DFT results

At the r2SCAN ΔSCF level, a Ga atom (with a share of the trapped electrons; neighbours O at 1.85, 1.92 and 1.93 Å; nearest metal Ga at 2.42 Å; 3.63 Å from the defect) at interstitial H (charge -1; as a hydroxyl; nearest metals Zn at 2.5 Å, Ga at 2.7 Å, In at 2.9 Å, Ga at 3.3 Å and Ga at 3.6 Å) in a-InGaZnO4 at a low density of 5.24 g/cm³ (remark: not checked against measurements; a learned potential made the glass; metals trap two of the electrons, and in HSE06 such forms are almost never as stable as charge +1; includes a lasting rearrangement of the glass; without the cell's charged background, about 0.2 eV higher per unit of positive charge) shows a ΔEB(Ga 2p) with respect to the pristine-film Ga average of -0.19 eV.
At the LAK ΔSCF on r2SCAN geometries level, a Ga atom (with a share of the trapped electrons; neighbours O at 1.88, 1.89 and 1.90 Å; nearest metal Ga at 2.56 Å; 1.6 Å from the defect) at an O vacancy (charge 0; the missing O was bonded to 2 Ga and 1 Zn; nearest metals Ga at 1.6 Å, Ga at 1.6 Å, Zn at 2.9 Å, Zn at 3.4 Å and Zn at 3.4 Å) in amorphous Ga-Zn oxide (Ga:Zn = 1:2) (remark: not checked against measurements; a learned potential made the glass; includes a lasting rearrangement of the glass) shows a ΔEB(Ga 2p) with respect to the pristine-film Ga average of -0.22 eV.
At the HSE06 ΔSCF on r2SCAN geometries level, a Ga atom (neighbours O at 1.84, 1.85, 1.88 and 1.92 Å; nearest metal Ga at 2.94 Å; 2.39 Å from the defect) at an O vacancy (charge +2; the missing O was bonded to 1 In and 3 Ga; nearest metals In at 2.0 Å, Ga at 2.2 Å, Ga at 2.4 Å, Ga at 2.8 Å and Ga at 3.3 Å) in amorphous InGaO_x (In/Ga = 1/5) (remark: not checked against measurements; a learned potential made the glass; includes a lasting rearrangement of the glass; without the cell's charged background, about 0.2 eV higher per unit of positive charge) shows a ΔEB(Ga 2p) with respect to the pristine-film Ga average of 0.73 eV.
According to r2SCAN ΔSCF, a Ga atom (with a share of the trapped electrons; neighbours O at 1.85, 1.93, 2.04 and 2.12 Å; nearest metal Ga at 2.48 Å; 2.69 Å from the defect) at interstitial H (charge -1; as a hydroxyl; nearest metals Ga at 2.4 Å, Ga at 2.7 Å, Ga at 3.6 Å, Ga at 3.7 Å and Ga at 3.7 Å) in non-crystalline Ga2O3 (remark: not checked against measurements; a learned potential made the glass; metals trap two of the electrons, and in HSE06 such forms are almost never as stable as charge +1; without the cell's charged background, about 0.2 eV higher per unit of positive charge) has a ΔEB(Ga 2p) with respect to the pristine-film Ga average of -0.60 eV.
According to HSE06 ΔSCF on r2SCAN geometries, a Ga atom (neighbours O at 1.82, 1.84 and 1.86 Å; H at 1.67 Å; nearest metal Zn at 2.96 Å; 1.67 Å from the defect) at an O vacancy holding one H (charge -1; as H on metal; the missing O was bonded to 1 In, 1 Ga and 2 Zn; nearest metals Ga at 1.9 Å, Zn at 2.0 Å, Zn at 2.3 Å, In at 2.9 Å and Zn at 3.5 Å) in amorphous In-Ga-Zn oxide (In:Ga:Zn = 1:3:6) (remark: not checked against measurements; a learned potential made the glass; it may ionize in a larger cell; metals trap two of the electrons, and in HSE06 such forms are almost never as stable as charge +1; without the cell's charged background, about 0.2 eV higher per unit of positive charge) has a ΔEB(Ga 2p) with respect to the pristine-film Ga average of 0.33 eV.
At the r2SCAN ΔSCF on HSE06 geometries level, a Ga atom (bonded to 4 N at 1.88 to 2.29 Å; 2.0 Å from the defect's centre; 5.8 Å into the GaN from the interface at the N face (000-1) of GaN) at interstitial H (charge +1; 4.7 Å into the GaN from the interface at the Ga face (0001) of GaN) in a stack of SiO2 on the polar faces of GaN (remark: atoms' shifts narrowly missed their lab check; one small model of the interface) shows a Ga 2p core-level shift relative to the mean binding energy inside defect-free GaN of 1.06 eV.
At the HSE06 ΔSCF on r2SCAN geometries level, a metal with a share of the trapped electrons at an O vacancy (charge 0) in amorphous In-Ga oxide (In:Ga = 1:1) (remark: not checked against measurements; a learned potential made the glass; some sites may ionize in a larger cell; some sites aren't minima in HSE06; some sites include a lasting rearrangement of the glass) shows a mean Ga 2p core-level binding-energy shift over 14 Ga sites (relative to the Ga mean in the defect-free film) of -0.47 eV, a minimum Ga 2p core-level binding-energy shift over 14 Ga sites (relative to the Ga mean in the defect-free film) of -1.11 eV, a Ga 2p chemical shift with respect to the average Ga 2p binding energy in the defect-free film, highest of 14 sites where that atom is gallium of -0.18 eV, an intersite spread in the chemical shift of the Ga 2p photoelectron binding energy (1σ, restricted to the 14 sites where that atom is Ga) of 0.28 eV, an average Ga 2p binding energy shift of the 11 Ga atoms coordinated by 3 O, with respect to the Ga average in the defect-free film of -0.44 eV and an average Ga 2p binding energy shift of the 3 Ga atoms coordinated by 4 O, with respect to the Ga average in the defect-free film of -0.59 eV.
According to r2SCAN ΔSCF, a Ga atom (with a share of the trapped electrons; neighbours O at 1.87, 1.89 and 2.08 Å; nearest metal Ga at 2.52 Å; 1.71 Å from the defect) at an O vacancy (charge 0; the missing O was bonded to 3 Ga; nearest metals Ga at 1.6 Å, Ga at 1.7 Å, Ga at 2.4 Å, Ga at 2.8 Å and Ga at 3.2 Å) in amorphous InGaZnO_x (In/Ga/Zn molar ratio 1/4/1) (remark: not checked against measurements; a learned potential made the glass) has a ΔEB(Ga 2p) with respect to the pristine-film Ga average of -0.18 eV.
At the r2SCAN ΔSCF level, a Ga atom (with a share of the trapped electrons; neighbours O at 1.85, 1.88 and 1.98 Å; nearest metal Ga at 2.40 Å; 5.26 Å from the defect) at interstitial H (charge -1; as a hydroxyl; nearest metals Zn at 2.6 Å, In at 2.6 Å, In at 2.7 Å, Ga at 3.0 Å and Ga at 3.1 Å) in amorphous InGaZnO_x (In/Ga/Zn molar ratio 1/3/2) (remark: not checked against measurements; a learned potential made the glass; metals trap two of the electrons, and in HSE06 such forms are almost never as stable as charge +1; without the cell's charged background, about 0.2 eV higher per unit of positive charge) shows a ΔEB(Ga 2p) with respect to the pristine-film Ga average of -0.51 eV.
According to LAK ΔSCF on r2SCAN geometries, a Ga atom (neighbours O at 1.82, 1.85 and 1.86 Å; H at 1.60 Å; nearest metal Zn at 3.10 Å; 1.6 Å from the defect) at an O vacancy holding one H (charge +1; as H on metal; the missing O was bonded to 2 Ga and 2 Zn; nearest metals Ga at 1.9 Å, Zn at 2.0 Å, Zn at 2.3 Å, Ga at 2.4 Å and Ga at 3.2 Å) in amorphous GaZnO_x (Ga/Zn = 5/1) (remark: not checked against measurements; a learned potential made the glass; without the cell's charged background, about 0.2 eV higher per unit of positive charge) has a ΔEB(Ga 2p) with respect to the pristine-film Ga average of 0.22 eV.
According to r2SCAN ΔSCF, a Ga atom (with a share of the trapped electrons; neighbours O at 1.85, 1.87 and 1.93 Å; nearest metal Ga at 2.38 Å; 4.27 Å from the defect) at interstitial H (charge -1; as a hydroxyl; nearest metals Ga at 2.2 Å, Ga at 2.4 Å, Zn at 2.4 Å, Zn at 2.6 Å and Zn at 2.7 Å) in amorphous GaZnO_x (Ga/Zn = 1/1) (remark: not checked against measurements; a learned potential made the glass; metals trap two of the electrons, and in HSE06 such forms are almost never as stable as charge +1; includes a lasting rearrangement of the glass; without the cell's charged background, about 0.2 eV higher per unit of positive charge) has a ΔEB(Ga 2p) with respect to the pristine-film Ga average of -0.31 eV.